Computed values

LaY2Si6 (lanthanum yttrium silicide) in R-3m by GGA-PBEsol -> density of states within about 0.2 eV of the Fermi level 0.627 states/eV per atom
CsIrTe2 (cesium iridium telluride) in P-3m1 by RPA@r2SCAN -> energy of formation -0.63 eV per atom
Al4 As4 Cd1 S1 in R3m, under biaxial strain of +0.5% in the (10-10) plane by GGA-PBEsol -> volume 23.3 Å³ per atom
PtAu4 intermetallic in I4/m, under biaxial strain of +0.75% in the (100) plane by GGA-PBEsol -> volume 16.6 Å³ per atom